Calculated properties

- orthorhombic InN<sub>3</sub>ScY (space group Imm2, #44), -0.75% uniaxial strain along [001]: PBEsol effective mass of electrons 0.38 mₑ
- hexagonal CuPbSc (space group P-62m, #189), +1.6% biaxial strain in the (10-10) plane, other dimensions held: PBEsol mean density of states in a window of roughly ±0.2 eV centred on E<sub>F</sub> 0.227 states/eV per atom, strain-induced change in total energy 5.675 meV/atom, average of the two in-plane principal stresses (tension taken as positive) 3.058 GPa
- tetragonal Ba<sub>6</sub>GeO<sub>2</sub>Si (space group I-42m, #121), +3% uniaxial strain along [110]: r2SCAN computed smallest direct gap 0.172 eV
- cubic Os<sub>2</sub>Sc (space group Fd-3m, #227): r2SCAN computed band gap 0.0 eV [lab value: Os2Sc (C14, P63/mmc): band gap 0 eV (a metal, no gap)]
- rhombohedral AlAs<sub>5</sub>In<sub>6</sub>Sb<sub>2</sub> (space group R3m, #160): r2SCAN density 5.358 g/cm^3, mean distance to the closest neighbouring atom 2.649 Å, length of lattice vector a 4.365 Å, unit cell dimension c 75.17 Å, average of the 4 shortest interatomic distances from the As site 2.650 Å
- tetragonal Co<sub>2</sub>CrNPt (space group P4/mmm, #123): SevenNet-l3i5 (machine-learned potential) stiffness matrix element C44 63.56 GPa, Poisson's ratio from the Hill-averaged bulk and shear moduli 0.359, longitudinal wave speed c<sub>L</sub> in a polycrystal 5.598 km s⁻¹, polycrystalline transverse sound velocity 2.623 km s⁻¹, Debye temperature from elastic wave velocities 393.6 K
- orthorhombic Cu<sub>4</sub>NbRu<sub>2</sub>Ta (space group Pmm2, #25): r2SCAN ΔE<sub>f</sub> 0.0 eV per atom
- monoclinic Ca<sub>2</sub>SrTe<sub>3</sub> (space group C2/m, #12), C2/m order: MACE-MPA-0 (machine-learned potential) ΔE<sub>f</sub> -1.7 eV per atom